DFT results

According to HSE06+rVV10 on r²SCAN+rVV10 geometries, Ru single atom on pristine 1H-phase MoS2 monolayer, free-standing (remark: the same calculation in r2SCAN+rVV10 missed its lab check) has a binding energy (at its deepest site, against the free atom, positive if bound) of 2.49 eV and an energy relative to the free atom (at the transition state for passing through) of 0.49 eV. At the r²SCAN+rVV10 level, a stack of α-In2Se3 (fourfold side up), α-In2Se3 (fourfold side down) and α-In2Se3 (fourfold side down) (bottom to top) in AcBbA BcCaB CaAbC stacking (stacking written from the bottom layer up, anion sites capitalized) (remark: not checked against measurements; rough, as the gap is nearly or fully closed) shows a spacing between the facing atomic planes of layers 1 and 2 (from the bottom) of 3.128 Å and a spacing between the facing atomic planes of layers 2 and 3 (from the bottom) of 3.058 Å. According to r²SCAN+rVV10, a shorted metal-ferroelectric-metal structure of Pca2_1 Hf0.5Zr0.5O2(001) with Pd(111) as top and bottom electrodes (8-cation-layer film, cation-ordered, fcc Pd electrodes strained to the film's lattice, monodomain, sharp interfaces, polarization referenced to the cubic fluorite phase) (remark: not checked against measurements; the electrode is strained by up to 5.4%) has an out-of-plane polarization in the film's middle as a share of the bulk's of 111 %. According to HSE06 ΔSCF on r²SCAN+rVV10 geometries, a C atom (in C3H9Si; bonded to 3 H and Si; one of 2 alike) of reacted SiMe4 (split into C3H9Si (on Al and N) and CH3 (on Al)) on clean AlN(10-10) (adsorbed at a surface density of 1.08 × 10¹⁴ per cm²) (remark: its lab check passed, but had no case like this; other products may be lower) has a core-level C 1s binding energy (from the vacuum level of the adsorbate-free surface, calibrated to one measured line) of 288.99 eV. According to PBEsol ΔSCF on r²SCAN+rVV10 geometries, a C atom (in C2H5Zn; bonded to 2 H, C and Zn, and to Si of the surface) of reacted ZnEt2 (split into C2H5Zn (on N and Si) and C2H5 (on Si)) on bare β-Si3N4(0001) (coverage 0.67 per nm²) (remark: its lab check passed, but had no case like this; the surface is metastable, as it has a lower form; other products may be lower) has a core-level C 1s binding energy (from the vacuum level of the adsorbate-free surface, calibrated to one measured line) of 290.26 eV. According to LAK on r²SCAN geometries, an O atom (bonded to 1 In, 2 Ga and 1 Zn; 3.93 Å from the defect) at interstitial H (charge +1; as a hydroxyl; nearest metals Ga at 2.3 Å, In at 2.5 Å, In at 2.8 Å, In at 3.1 Å and Zn at 3.2 Å) in a-InGaZnO4 (cooling rate 3 K/ps) (remark: such values missed their lab check; a learned potential made the glass) has a quadrupole coupling C_Q of ¹⁷O of 4.68 MHz. At the PBE0-D3(BJ)/SMD//B3LYP-D4 level, the aqueous cleavage of the Si-H bond of Si(OSiH3)3-H (a cluster model of silicon's native oxide) by water (helped by HF) (3 further explicit waters, etchant at 1 mol/L, an alternative to the lowest path found, associative path) (remark: this method missed its lab check) shows a Gibbs energy barrier at 25 °C (largest rise from the reactants or any minimum reached first) of 124.9 kJ/mol. According to r²SCAN+rVV10, Ir/1H-WSe2 monolayer with one upper-face Se monovacancy (one Ir atom, no substrate) (remark: not checked against measurements; from below, a trap on the path costs more to leave) has a barrier to pass through the sheet from where it lands (from above) of 3.48 eV and a barrier to pass through the sheet from where it lands (from below) of 0.25 eV. According to scalar-relativistic r²SCAN, an isolated pair of neutral Ne and Bi atoms (lowest electronic state found, the interaction energy over the bare nuclei's repulsion) (remark: not checked against measurements) has a screening function (0.6 Å apart) of 0.0363, a screening function (0.7 Å apart) of 0.0252 and a screening function (0.8 Å apart) of 0.0180. At the vdW-DF2 level, NMe3 adsorbed on bare Ir(111) (coverage 0.98 per nm², intact) (remark: the same calculation in r2SCAN+rVV10 missed its lab check) shows an adsorption energy (negative if bound) of -0.98 eV. At the optB88-vdW//r²SCAN+rVV10 level, the reaction O-H* + MoO2Cl2 → O-MoO2Cl* + HCl at a full inhibitor layer of aniline (bound by aniline + OH* → C6H6N* + H2O; 3.9 per nm²), less one molecule per cell, on amorphous Ta2O5 film surface with an areal OH density of 4.7/nm² (slab cell with a surface area of 1.27 nm²) (remark: not checked against measurements; one patch of a glass that a learned potential made; the slab has a lower form) shows a transition-state energy (relative to the separated reactants) of -0.05 eV, an activation barrier (from the adsorbed state) of 0.65 eV, a shift of the transition-state energy by the inhibitor (inhibited less uninhibited surface, each at its best site) of 1.20 eV, a reaction energy (from the separated reactants to the adsorbed products) of -0.60 eV and a reaction energy (from the separated reactants to the separated products) of -0.32 eV. At the hybrid DFT (HSE06) level, a Si vacancy near the interface of HfO2/SiO2 on Si0.75Ge0.25(001) strained to Si (7.3 Å into the Si0.75Ge0.25 from interface 1, the upper (001) face of Si0.75Ge0.25 against SiO2, at a site bonded to 2 Ge + 2 Si) (remark: one site in one model) shows a net spin moment (charge state +2) of 0.00 μB and a shortest distance across the vacancy, Ge-Ge (charge state +2) of 3.36 Å.